Computed values

| formula | space group | system | method | remark | mean electron mass [m_e] | experimental value |
|---|---|---|---|---|---|---|
| elpasolite Cs2KGaF6 | - | - | r²SCAN | - | 0.48 | - |
| Cs2ZnSi | Cmcm | - | BEEF-vdW | - | 0.61 | - |
| CsBaP | P4/nmm | - | r2SCAN+D4 | - | 0.35 | - |
| Cd4SnSiO8 | P2/m | at 6 gigapascals | LAK | - | 0.21 | - |
| 3R-MoSe2 | - | ε_[0001] = +2%, uniaxial | LDA | - | 0.58 | MoSe2 (P63/mmc): electron mass 0.8 m_e (monolayer) |
| β-SnSe | Cmcm | (001)-plane biaxial strain: -3% | HSE06 | - | 0.16 | - |
| rhombohedral BN | - | at 4.5 gigapascals | HSE06 | - | 0.44 | - |
| Sr2SnS3 | C2/c | - | WC | - | 0.22 | - |
| K2PbI4 | Imma | - | PBEsol | - | 0.24 | - |
| MgZnSe2 | P3m1 | - | vdW-DF-C09 | - | 0.14 | - |
| LiNbRuPb | F-43m | - | PBEsol | - | 0.41 | - |
| C26H26S2 | P-1 | at 4 gigapascals | LDA | - | 1.93 | - |
| ordered Sc2S1.5Te1.5 | Cm | - | LDA | doubtful: the gap is so narrow that the bands may be inverted | 0.52 | - |
| AgZnNbO4 | C2 | C2 configuration | r²SCAN | - | 2.05 | - |
| Si2N2O | Cmc2_1 | - | r²SCAN | - | 0.46 | - |
| rhombohedral S | - | (0001)-plane biaxial strain: +0.75% | MGGAC | doubtful | 1.50 | - |
| C4H5N3O5 | P-1 | at 1 gigapascals | r²SCAN | doubtful | 4.77 | - |
| Al8PAs3Sb4 | C2 | ε_[010] = -1.5%, uniaxial | optB88-vdW | - | 0.34 | - |
| Li9BiSb2 | Immm | -1.5% biaxial strain in the (001) plane | HSE06 | doubtful | 0.34 | - |
| AuH4WNTe4 | I-4 | - | LDA | - | 0.75 | - |
| Cd5MgS3Te3 | Cm | - | PBEsol | - | 0.10 | - |
| spinel CdGa2O4 | Fd-3m | at 4 gigapascals | HSE06 | - | 0.25 | - |
| KLiCdO2 | C2/m | - | HSE06 | - | 0.42 | - |
| Sn3PtS7Te | R3m | +3% uniaxial strain along [0001], other dimensions held | SCAN | - | 0.58 | - |